Simulation summary

formula & case & functional & remark & result \\
\hline
SiO$_2$(101) (α-cristobalite, 4.9 single silanols/nm²) & band of the antisymmetric C-H stretch of CH3 bonded to N (the higher in wavenumber of 2 such; 6 modes per cell) at the reacting site after the step Ge-O-H* + Hf(NMe2)4 → Ge-O-Hf(NMe2)3* + HNMe2 (earlier: GeCl4 binds at O-H and loses Cl as HCl, then H2O replaces the grafted group's Cl with OH, releasing HCl (three times)), cell covering 1.6 square nanometres & r2SCAN+rVV10 & the product may have lower forms & mean length of the stretching bonds 1.094 Å; Cartesian force constant between the bond's two atoms (along the bond) 29.3 eV/Å² \\
clean Si(001)-2×1 & band of the Si-Si stretch of SiH bonded to two Cl and Si (mixed with the symmetric Si-Cl stretch of Cl bonded to Si; motion of the slab's own bonds; one mode per cell) at the reacting site after the step SiH2Cl2(g) → SiHCl2* + H* (at the two atoms of one dimer (bare Si and bare Si)), 2.4 nm² cell & rev-vdW-DF2 & the product may have lower forms & mean length of the stretching bonds 2.329 Å \\
β-Si$_3$N$_4$(0001) with 6.0 NH$_2$/nm² and 6.0 NH/nm² & band of the less bonded N-H stretch of hydrogen-bonded NH2 bonded to Hf and Si (one mode per cell) at the reacting site after the step N-HfCl3* + NH3 → N-HfCl2(NH2)* + HCl (earlier: HfCl4 binds at N-H and loses Cl as HCl), cell covering 1.5 square nanometres & DFT (PBEsol) & the product may have lower forms & mean length of the stretching bonds 1.027 Å \\